DFT results

1. ordered Hf0.25Zr0.75S0.25Te1.75 [P3m1, no. 156], 3 GPa: r2SCAN+D3(BJ) volume per atom 27.3 Å³/atom
2. NiPt3Se8 [R-3m, no. 166]: GFN1-xTB (tight binding) volume per atom 17.8 Å³/atom
3. Ni7W6 [R-3m, no. 166], +1.5% isotropic strain within the (0001) plane: GGA-PBEsol volume per atom 12.8 Å³/atom
4. Mg2C [Fm-3m], +1% uniaxial strain along [111]: PBEsol+D3(BJ) volume per atom 12.9 Å³/atom
5. BMg2N3Zn [P63/mmc, no. 194]: TM volume per atom 12.1 Å³/atom
6. C13H10N4S5 [C2, no. 5]: r2SCAN+D3(BJ) volume per atom 12.3 Å³/atom
7. Sc3Co2Al4 [P-6], spins ferromagnetic: MS0 volume per atom 16.6 Å³/atom
8. BaCa2NP [P4/mmm, no. 123], 3 GPa: OFR2 volume per atom 22.9 Å³/atom